First-principles data

compound; system; method; remark; lower limit of log10 of the uptake rate on Cu(111) over that on SiOCH (150 °C); upper limit of log10 of the uptake rate on Cu(111) over that on SiOCH (150 °C)
clean Cu(111) vs. methylated amorphous SiO₂ as a proxy for SiOCH, with Si-CH₃ and OH densities of 2.8 and 1.4 nm⁻²; "initial uptake of bis(ethylcyclopentadienyl)ruthenium after the inhibitor 1,3-dimethylimidazol-2-ylidene (100 Pa; a full layer wherever it stays), under 10 Pa of precursor"; transition-state theory on r²SCAN+rVV10 (no better than guessing on published processes); "this method missed its lab check on sticking probabilities; first steps on ideal surfaces, not a film's selectivity; one patch of a glass that a learned potential made; the limits are for a further step that takes 1 s or no time; the slab may have a lower form; this approach missed its lab check on selectivity; uptake on Cu(111) is rough; uptake on SiOCH may be too high"; -4.8; -0.8